DFT results

Task: estimate the r²SCAN result for SrSnSeTe (Pmm2).
Answer: harmonic average of the effective mass of holes over crystal directions 0.130 m₀

Q: What does LMBJ give for hexagonal strontium platinum oxide SrPtO₃ (P6₃mc)?
A: The harmonic average of the effective mass of holes over crystal directions is 2.610 m₀.

Task: estimate the LDA result for cubic scandium silver sulfide Sc₅AgS₈ (F4̄3m).
Answer: harmonic average of the effective mass of holes over crystal directions 0.791 m₀

Q: What does PBEsol give for rhombohedral rubidium silver hydride Rb₄AgH₅ (R3̄m)?
A: The harmonic average of the effective mass of holes over crystal directions is 0.902 m₀.

Q: What does vdW-DF-C09 give for Ca2CN2I2 (C2/m)?
A: The harmonic average of the effective mass of holes over crystal directions is 0.788 m₀, the G_H is 10.82 GPa, the Hill-averaged Young's modulus is 28.37 GPa, the ν_H is 0.311 and the isotropic aggregate V_P is 3.297 km/s.

Task: estimate the PBEsol result for LiCuZnSnS2Se2 (P1).
Answer: harmonic average of the effective mass of holes over crystal directions 0.318 m₀, G_H 22.56 GPa, Hill-averaged Young's modulus 59.46 GPa, maximum zone-centre vibrational frequency of the computational cell 409.7 cm⁻¹, ΔH_mix relative to Cu₂ZnSnS₂Se₂ (C2) and Li₂ZnSnS₂Se₂ (C2) 1.435 meV atom⁻¹ and ν_H 0.317

Q: What does r2SCAN+D4 give for rhombohedral ordered Mg₀.₂₅Cd₀.₅Zn₀.₂₅Se (R3m)?
A: The harmonic average of the effective mass of holes over crystal directions is 0.358 m₀.

Task: estimate the r²SCAN result for orthorhombic barium cadmium oxide Ba₂CdO₃ (Immm) (remark: doubtful).
Answer: harmonic average of the effective mass of holes over crystal directions 1.018 m₀

Q: What does PBEsol give for monoclinic potassium gold cobalt oxide K₂AuCoO₄ (Pm) (remark: doubtful)?
A: The harmonic average of the effective mass of holes over crystal directions is 9.273 m₀.

Q: What does PBEsol give for tetragonal ordered CsLiS₀.₅Se₀.₅ (P4mm)?
A: The harmonic average of the effective mass of holes over crystal directions is 1.049 m₀, the G_H is 14.09 GPa, the Hill-averaged Young's modulus is 34.78 GPa, the elastic stiffness constant C11 is 44.24 GPa and the elastic stiffness constant C12 is 10.79 GPa.

Q: What does LDA give for trigonal calcium magnesium sulfide Ca₂MgS₃ (P3̄m1)?
A: The harmonic average of the effective mass of holes over crystal directions is 0.503 m₀.

Task: estimate the rMS-RPBEl result for AuAlSe2 (C2/c).
Answer: harmonic average of the effective mass of holes over crystal directions 0.469 m₀